Calculated properties

At the transition-state theory on optB88-vdW//r2SCAN+rVV10 (no better than guessing on published processes) level, the initial uptake of (cyclopentadienyl)tris(dimethylamido)hafnium after the inhibitor 1,2,4-triazole (100 Pa; a layer with a one-molecule gap in each cell wherever it stays) on clean W(110) vs. amorphous SiO2 with 4.1 OH/nm² (precursor at 10 Pa) (remark: r2SCAN+rVV10 missed its lab check on sticking probabilities; first steps on ideal surfaces, not a film's selectivity; one patch of a glass that a learned potential made; the slab has a lower form; this approach missed its lab check on selectivity; uptake on W(110) may be too high) shows a log10 uptake rate on W(110) minus log10 uptake rate on SiO2 at 150 °C of 0.0 and a log10 uptake rate on W(110) minus log10 uptake rate on SiO2 at 250 °C of 0.0.